compound & theory & remark & result \\
\hline
hexagonal Cr$_{2}$AlC(0001) on an orthorhombic BaSiO$_{3}$(001) substrate & r²SCAN+rVV10 & this method failed a lab check: work of separation & work of separation W$_{sep}$ 0.829 J/m² \\
fcc Al(111) on a tetragonal VNi$_{3}$(112) substrate & r²SCAN+rVV10 & - & work of separation W$_{sep}$ 4.02 J/m²; shortest nearest-neighbor distance across the interface 2.29 Å; work function of Al minus that of VNi$_{3}$ -0.982 eV \\
orthorhombic Zn$_{2}$SnO$_{4}$(100) [spinel (110)] on a cubic BeSe(110) substrate & r²SCAN+rVV10 & - & work of separation W$_{sep}$ 1.41 J/m²; shortest nearest-neighbor distance across the interface 1.54 Å; interface dipole -0.284 eV \\
CaZrO$_{3}$(001) (orthorhombic perovskite type)–CuZn(110) interface & r²SCAN+rVV10 & this method failed a lab check: a work of adhesion's change between two substrates & work of separation W$_{sep}$ 1.03 J/m²; adhesion work (no more than twice the surface energy of the metal) 1.03 J/m²; Young–Dupré contact angle 111 degrees \\
tetragonal CuAlSe$_{2}$(101) on a tetragonal GeO$_{2}$(110) substrate & r²SCAN+rVV10 & - & work of separation W$_{sep}$ 1.06 J/m²; shortest nearest-neighbor distance across the interface 1.89 Å; interface dipole 0.114 eV \\
4H SiC(10-10) on P42/mnm CoF2(110) & r²SCAN+rVV10 & - & work of separation W$_{sep}$ 1.71 J/m²; shortest nearest-neighbor distance across the interface 1.65 Å; interface dipole -0.0633 eV \\
fcc Al(111) on a monoclinic V$_{2}$O$_{5}$(001) substrate & r²SCAN+rVV10 & this method failed a lab check: work of separation & work of separation W$_{sep}$ 2.61 J/m² \\
rhombohedral Pt$_{3}$Te$_{4}$(0001) on a fcc Cu(111) substrate & r²SCAN+rVV10 & - & work of separation W$_{sep}$ 1.48 J/m²; shortest nearest-neighbor distance across the interface 2.50 Å; work function of Pt$_{3}$Te$_{4}$ minus that of Cu -0.231 eV \\
orthorhombic Ag$_{3}$Sn(001) on an orthorhombic VB(010) substrate & r²SCAN+rVV10 & - & work of separation W$_{sep}$ 3.04 J/m²; shortest nearest-neighbor distance across the interface 2.65 Å; work function of Ag$_{3}$Sn minus that of VB 0.506 eV \\
monoclinic TiS$_{3}$(001) on a cubic PbTe(100) substrate & r²SCAN+rVV10 & - & work of separation W$_{sep}$ 0.385 J/m²; shortest nearest-neighbor distance across the interface 3.65 Å; interface dipole 0.342 eV \\
bcc Li(110) on an orthorhombic NiGe(001) substrate, fit 3 & r²SCAN+rVV10 & - & work of separation W$_{sep}$ 2.37 J/m²; shortest nearest-neighbor distance across the interface 2.46 Å; work function of Li minus that of NiGe -1.27 eV \\
P63/mmc MnAs(10-10) on R32 Ni3S2(10-11) & r²SCAN+rVV10 & - & work of separation W$_{sep}$ 1.02 J/m²; shortest nearest-neighbor distance across the interface 2.31 Å; work function of MnAs minus that of Ni$_{3}$S$_{2}$ 0.198 eV \\
tetragonal CuGaS$_{2}$(110) on a tetragonal Si$_{3}$Ge(112) [diamond structure (110)] substrate & r²SCAN+rVV10 & - & work of separation W$_{sep}$ 2.02 J/m²; shortest nearest-neighbor distance across the interface 2.23 Å; interface dipole -0.115 eV \\
cubic MgAu(110) on a hexagonal Pt$_{2}$Ge(10-11) substrate & r²SCAN+rVV10 & - & work of separation W$_{sep}$ 2.46 J/m²; shortest nearest-neighbor distance across the interface 2.57 Å; work function of MgAu minus that of Pt$_{2}$Ge -1.03 eV \\
hexagonal YCu$_{5}$(10-10) on a cubic TiN(100) substrate & r²SCAN+rVV10 & - & work of separation W$_{sep}$ 1.61 J/m²; shortest nearest-neighbor distance across the interface 2.20 Å; work function of YCu$_{5}$ minus that of TiN 0.561 eV \\
Fm-3m Au(111) on Pnnm CaCl2(100) & r²SCAN+rVV10 & this method failed a lab check: work of separation & work of separation W$_{sep}$ 0.335 J/m² \\
cubic Ba$_{3}$SnO(110) on an orthorhombic ScAlN$_{2}$(110) [wurtzite (10-10)] substrate & r²SCAN+rVV10 & this method failed a lab check: work of separation & work of separation W$_{sep}$ 1.20 J/m² \\
cubic PbSe(100) on a cubic CaO(100) substrate & r²SCAN+rVV10 & - & work of separation W$_{sep}$ 0.511 J/m²; shortest nearest-neighbor distance across the interface 2.40 Å; interface dipole 0.826 eV \\
TiSi$_{2}$(001) (Fddd) on a cubic RuAl(110) substrate, fit 3 & r²SCAN+rVV10 & - & work of separation W$_{sep}$ 4.75 J/m²; shortest nearest-neighbor distance across the interface 2.27 Å; work function of TiSi$_{2}$ minus that of RuAl -1.17 eV \\
Al3Sc(111) on V-ended V2AlC(0001) (211 MAX structure) & r²SCAN+rVV10 & - & work of separation W$_{sep}$ 3.96 J/m²; adhesion work (no more than twice the surface energy of the metal) 3.00 J/m²; Young–Dupré contact angle 0 degrees; metal–substrate distance 2.25 Å \\
R3m MoS2(0001) on Fm-3m PbTe(100) & r²SCAN+rVV10 & - & work of separation W$_{sep}$ 0.356 J/m²; shortest nearest-neighbor distance across the interface 3.53 Å; interface dipole 0.208 eV \\
tetragonal Nb$_{3}$Si(110) on a fcc Cu(110) substrate, fit 2 & r²SCAN+rVV10 & - & work of separation W$_{sep}$ 3.98 J/m²; shortest nearest-neighbor distance across the interface 2.56 Å; work function of Nb$_{3}$Si minus that of Cu 0.0540 eV \\
rhombohedral As(0001) on a cubic K$_{2}$SiF$_{6}$(111) substrate & r²SCAN+rVV10 & this method failed a lab check: work of separation & work of separation W$_{sep}$ 0.195 J/m² \\
trigonal BaMg$_{2}$P$_{2}$(10-11) on a cubic GeTe(100) substrate, fit 3 & r²SCAN+rVV10 & - & work of separation W$_{sep}$ 0.636 J/m²; shortest nearest-neighbor distance across the interface 2.54 Å; interface dipole -1.42 eV \\
P4132 Mo3Al2C(100) on Im-3m Ta(100), fit 2 & r²SCAN+rVV10 & - & work of separation W$_{sep}$ 5.34 J/m²; shortest nearest-neighbor distance across the interface 2.27 Å; work function of Mo$_{3}$Al$_{2}$C minus that of Ta 0.493 eV \\
Pm-3m ScAl3(110) on P61 In2Se3(10-10) & r²SCAN+rVV10 & this method failed a lab check: work of separation & work of separation W$_{sep}$ 1.58 J/m² \\
rhombohedral PdCoO$_{2}$(0001) on a cubic RuSi(100) substrate & r²SCAN+rVV10 & this method failed a lab check: work of separation & work of separation W$_{sep}$ 4.69 J/m² \\
R-3m GaGeTe(0001) on Cmcm Ta3N5(001) & r²SCAN+rVV10 & - & work of separation W$_{sep}$ 0.448 J/m²; shortest nearest-neighbor distance across the interface 3.12 Å; interface dipole -0.507 eV \\
cubic CdSe(100) on a cubic PbSe(100) substrate, fit 2 & r²SCAN+rVV10 & - & work of separation W$_{sep}$ 0.606 J/m²; shortest nearest-neighbor distance across the interface 2.97 Å; interface dipole 0.364 eV \\
rhombohedral RbPrSe$_{2}$(10-14) on a cubic Si(110) substrate & r²SCAN+rVV10 & - & work of separation W$_{sep}$ 0.719 J/m²; shortest nearest-neighbor distance across the interface 2.36 Å; interface dipole -1.53 eV \\
P63/mmc Sr(0001) on P213 FeSi(100) & r²SCAN+rVV10 & this method failed a lab check: work of separation & work of separation W$_{sep}$ 2.11 J/m² \\
hexagonal LaCu$_{2}$(10-11) on a tetragonal TiAl$_{3}$(001) substrate & r²SCAN+rVV10 & - & work of separation W$_{sep}$ 2.62 J/m²; shortest nearest-neighbor distance across the interface 2.46 Å; work function of LaCu$_{2}$ minus that of TiAl$_{3}$ -1.12 eV \\